Computed values

Calculations on Sc5IrGa4 in P4/mmm with r2SCAN yield an interband ε2 at 3 eV of 14 and an interband ε2 at 5 eV of 10.

With r2SCAN, we obtain for SrPdGe in P2_1/c an interband ε2 at 3 eV of 8.6 and an interband ε2 at 5 eV of 4.9.

Calculations on CuCr4GeS8 in F-43m with r2SCAN yield an interband ε2 at 0.5 eV of 0.41, an interband ε2 at 0.75 eV of 1.9, an interband ε2 at 1 eV of 3.1, an interband ε2 at 1.25 eV of 5.5, an interband ε2 at 1.5 eV of 9.5 and an interband ε2 at 2 eV of 6.4.

Calculations on CuZn4 in I4/m with r2SCAN yield an interband ε2 at 0.5 eV of 27, an interband ε2 at 0.75 eV of 9.8, an interband ε2 at 1 eV of 30, an interband ε2 at 1.25 eV of 41, an interband ε2 at 1.5 eV of 37 and an interband ε2 at 2 eV of 23.

With r2SCAN, we obtain for Ta4CuSi in I422 an interband ε2 at 0.5 eV of 44, an interband ε2 at 0.75 eV of 48, an interband ε2 at 1 eV of 30, an interband ε2 at 1.25 eV of 32, an interband ε2 at 1.5 eV of 27 and an interband ε2 at 2 eV of 19.

Calculations on GdPdTl in P-62m with r2SCAN yield an interband ε2 at 3 eV of 14 and an interband ε2 at 5 eV of 7.0.

With r2SCAN, we obtain for Pt3Sn4 in R-3m an interband ε2 at 0.5 eV of 34, an interband ε2 at 0.75 eV of 36, an interband ε2 at 1 eV of 30, an interband ε2 at 1.25 eV of 24, an interband ε2 at 1.5 eV of 22 and an interband ε2 at 2 eV of 17.

Calculations on BaMgPdAg in R3m with r2SCAN yield an interband ε2 at 3 eV of 6.4 and an interband ε2 at 5 eV of 2.6.

Calculations on SrRhPd2B in P4/mmm with r2SCAN yield an interband ε2 at 0.5 eV of 10, an interband ε2 at 0.75 eV of 16, an interband ε2 at 1 eV of 22, an interband ε2 at 1.25 eV of 30, an interband ε2 at 1.5 eV of 31 and an interband ε2 at 2 eV of 25.

With r2SCAN, we obtain for AgZnAl6 in Amm2 an interband ε2 at 3 eV of 9.8 and an interband ε2 at 5 eV of 2.0.

Calculations on YInBi2 in P4/mmm with r2SCAN+rVV10 yield an interband ε2 at 3 eV of 14 and an interband ε2 at 5 eV of 6.6.

Calculations on graphite (C) in P6_3/mmc with r2SCAN+rVV10 yield an interband ε2 at 0.5 eV of 18, an interband ε2 at 0.75 eV of 14, an interband ε2 at 1 eV of 10, an interband ε2 at 1.25 eV of 8.0, an interband ε2 at 1.5 eV of 6.8 and an interband ε2 at 2 eV of 5.8.

Calculations on ScHfCo2 in P4/mmm with r2SCAN yield an interband ε2 at 3 eV of 19 and an interband ε2 at 5 eV of 12.

Calculations on ZnGa4Sn in P6/mmm with r2SCAN yield an interband ε2 at 0.5 eV of 242, an interband ε2 at 0.75 eV of 182, an interband ε2 at 1 eV of 103, an interband ε2 at 1.25 eV of 60, an interband ε2 at 1.5 eV of 42 and an interband ε2 at 2 eV of 17.

With r2SCAN, we obtain for Ca3Au4Al4 in Immm an interband ε2 at 3 eV of 11 and an interband ε2 at 5 eV of 5.5.

Calculations on Sr2AgAl3 in Cm with r2SCAN yield an interband ε2 at 0.5 eV of 35, an interband ε2 at 0.75 eV of 30, an interband ε2 at 1 eV of 24, an interband ε2 at 1.25 eV of 22, an interband ε2 at 1.5 eV of 29 and an interband ε2 at 2 eV of 23.

Calculations on FeCoAlGe in F-43m with r2SCAN yield an interband ε2 at 0.5 eV of 26, an interband ε2 at 0.75 eV of 23, an interband ε2 at 1 eV of 23, an interband ε2 at 1.25 eV of 24, an interband ε2 at 1.5 eV of 27 and an interband ε2 at 2 eV of 20.

Calculations on Mg3Zr in Pm-3m with r2SCAN yield an interband ε2 at 0.5 eV of 43, an interband ε2 at 0.75 eV of 18, an interband ε2 at 1 eV of 35, an interband ε2 at 1.25 eV of 27, an interband ε2 at 1.5 eV of 19 and an interband ε2 at 2 eV of 13.

Calculations on PdAu2Ga6 in Immm with r2SCAN yield an interband ε2 at 3 eV of 14 and an interband ε2 at 5 eV of 3.8.

Calculations on AlSn4 in P2/c with r2SCAN yield an interband ε2 at 0.5 eV of 194, an interband ε2 at 0.75 eV of 135, an interband ε2 at 1 eV of 81, an interband ε2 at 1.25 eV of 59, an interband ε2 at 1.5 eV of 41 and an interband ε2 at 2 eV of 23.

With r2SCAN, we obtain for Mg8NiIn5 in I-4 an interband ε2 at 0.5 eV of 211, an interband ε2 at 0.75 eV of 140, an interband ε2 at 1 eV of 85, an interband ε2 at 1.25 eV of 52, an interband ε2 at 1.5 eV of 35 and an interband ε2 at 2 eV of 21.

Calculations on Sc2CuZn in P4/mmm with r2SCAN yield an interband ε2 at 0.5 eV of 57, an interband ε2 at 0.75 eV of 21, an interband ε2 at 1 eV of 9.7, an interband ε2 at 1.25 eV of 13, an interband ε2 at 1.5 eV of 11 and an interband ε2 at 2 eV of 11.

With r2SCAN, we obtain for HoCo2Ge2 in I4/mmm an interband ε2 at 3 eV of 11 and an interband ε2 at 5 eV of 8.9.

Calculations on RbAu3Tl4 in P4/mmm with r2SCAN yield an interband ε2 at 0.5 eV of 63, an interband ε2 at 0.75 eV of 28, an interband ε2 at 1 eV of 17, an interband ε2 at 1.25 eV of 17, an interband ε2 at 1.5 eV of 15 and an interband ε2 at 2 eV of 16.

With r2SCAN, we obtain for Ba2Mg4ZnIn3 in P-4m2 an interband ε2 at 0.5 eV of 57, an interband ε2 at 0.75 eV of 37, an interband ε2 at 1 eV of 31, an interband ε2 at 1.25 eV of 19, an interband ε2 at 1.5 eV of 12 and an interband ε2 at 2 eV of 13.

With r2SCAN, we obtain for PuZn2 in Fd-3m an interband ε2 at 3 eV of 13 and an interband ε2 at 5 eV of 5.5.

With r2SCAN, we obtain for Ti3Ir2Pd in P4/mmm an interband ε2 at 3 eV of 19 and an interband ε2 at 5 eV of 13.

With r2SCAN, we obtain for WRhPt4 in Pmmm an interband ε2 at 0.5 eV of 91, an interband ε2 at 0.75 eV of 72, an interband ε2 at 1 eV of 66, an interband ε2 at 1.25 eV of 56, an interband ε2 at 1.5 eV of 48 and an interband ε2 at 2 eV of 41.

With r2SCAN, we obtain for ZrTi2Co2 in Cmc2_1 an interband ε2 at 0.5 eV of 70, an interband ε2 at 0.75 eV of 50, an interband ε2 at 1 eV of 40, an interband ε2 at 1.25 eV of 28, an interband ε2 at 1.5 eV of 27 and an interband ε2 at 2 eV of 25.

Calculations on YAg2Zn2 in C2/m with r2SCAN yield an interband ε2 at 0.5 eV of 53, an interband ε2 at 0.75 eV of 44, an interband ε2 at 1 eV of 31, an interband ε2 at 1.25 eV of 23, an interband ε2 at 1.5 eV of 18 and an interband ε2 at 2 eV of 16.

Calculations on Pd6Sn2S in P-62m with r2SCAN yield an interband ε2 at 3 eV of 10 and an interband ε2 at 5 eV of 5.5.

With r2SCAN, we obtain for CaGa5 in Immm an interband ε2 at 0.5 eV of 50, an interband ε2 at 0.75 eV of 48, an interband ε2 at 1 eV of 59, an interband ε2 at 1.25 eV of 56, an interband ε2 at 1.5 eV of 53 and an interband ε2 at 2 eV of 33.